DFT results

r²SCAN gives a sulfur substitutional on oxygen (2-fold site) in monoclinic K2H6CoP2O8 (C2/m) (on 1 of 16 sublattice sites) a cell spin magnetic moment of 6 Bohr magnetons and a largest on-site spin moment of 2.674 Bohr magnetons.
r2SCAN+SOC gives the (100) facet of orthorhombic RbLi2F3 (Immm) (3.8 Å thick film) an electron affinity of 0.6 eV.